Computed values

Q: What does rev-vdW-DF2 give for TiCpCl3 adsorbed on Al-terminated γ-TiAl(110) precovered with 7.3 CH3 per nm² (1.37 nm² cell) (remark: this method missed its lab check on clean surfaces; the surface itself rearranges; the layer rearranges into a lower form than its reference)?
A: The binding energy to the surface (negative if bound) is -0.93 eV and the adsorption energy difference from the bare surface (positive if weaker) is 0.00 eV.

Q: What does HSE06//r2SCAN+rVV10 give for the reaction OH(surface) + 1/2 Br2(g) → Br(surface) + 1/2 O2(g) + 1/2 H2(g) on hydroxylated bixbyite Y₂O₃(111) surface bearing 3.1 bridging OH/nm², after 2.1 OH/nm² were substituted by Br (1.94 nm² supercell) (remark: not checked against measurements)?
A: The mean energy change of the reaction on going from zero to this coverage is 1.07 eV.

Q: What does G0W0@ωB97X-D3(BJ)//ωB97X-D3(BJ) give for gaseous WCl5(NEtMe) (name: pentachloro(ethylmethylamido)tungsten) (remark: not checked against measurements)?
A: The ionisation energy of occupied level 7, counted from the highest, degenerate levels grouped is 13.3 eV, the ionisation energy of occupied level 8, counted from the highest, degenerate levels grouped is 13.4 eV, the ionisation energy of occupied level 9, counted from the highest, degenerate levels grouped is 13.8 eV, the ionisation energy of occupied level 10, counted from the highest, degenerate levels grouped is 13.9 eV, the ionisation energy of occupied level 11, counted from the highest, degenerate levels grouped is 14.2 eV and the ionisation energy of occupied level 12, counted from the highest, degenerate levels grouped is 14.4 eV.

Q: What does r2SCAN + T-matrix and Boltzmann transport give for W on C's site in 4H-SiC (space group P63mc) (4H polytype, hexagonal (h) C site, charge +3, 1 unpaired electron, W relaxed off the site, like an interstitial beside a vacancy, no free-carrier scattering, 1e20 defects/cm³, averaged over directions) (remark: this method missed its lab check on dopants that give free carriers; the defect's scattering is probably a little low; leaves out scattering by the defect's spin or reorientation)?
A: The κL reduction at room temperature is 80 % and the extra thermal resistivity at room temperature is 9.3 m K/kW.